DFT results

ωB97X-D3(BJ) predicts that the gas-phase protolysis HfF4 + HBr → HfBrF3 + HF has a R_Hf–F (reacting bond in reactant 1) of 1.90 Å, a Mayer bond order in reactant 1 of the Hf–F bond involved in the reaction of 0.98, a Hirshfeld charge of Hf in the first reactant of 1.07 e, a separation between the H and Br atoms of the second reactant's reacting bond of 1.42 Å and a Mayer bond order of the reacting H-Br bond in the second reactant of 0.99.